HSE gives C substituting for Ge in argutite (GeO2) (remark: this charge state isn't settled) a distance from the C atom to its nearest neighbour, O (charge +4) of 1.29 Å, a displacement of the C atom from the lattice site (charge +4) of 1.00 Å, a distance from the C atom to its nearest neighbour, O (charge +3) of 1.37 Å, a displacement of the C atom from the lattice site (charge +3) of 0.71 Å, a distance from the C atom to its nearest neighbour, O (charge +1) of 1.28 Å and a displacement of the C atom from the lattice site (charge +1) of 1.08 Å.
rev-vdW-DF2 predicts that C-precovered Mo(321) (9.0 C per nm²) with adsorbed NH3 (1.11 nm² cell) (remark: the surface itself rearranges; the search may have missed a lower arrangement of the layer; may include a further rebuilding of the surface) has a shortest bond from adsorbate N to surface Mo of 2.25 Å and a N-H bond length within the adsorbate of 1.02 Å.